- InSi₂P [Pmm2]: r2SCAN, of the electrons alone, at long wavelengths birefringence δ 0.136, optical index n 3.329
- SiN [Pbca]: r2SCANh, of the electrons alone, at long wavelengths birefringence δ 0.036, optical index n 2.173; vs experiment: SiN (phase not stated): refractive index 2.2 (at 1550 nm, LPCVD film, nominal composition)
- Sb₂OSeS [C2/m]: HSE06+D3, of the electrons alone, at long wavelengths birefringence δ 0.582, optical index n 3.115
- HfP₂O₇ [P2₁/c]: r2SCAN, of the electrons alone, at long wavelengths birefringence δ 0.031, optical index n 1.626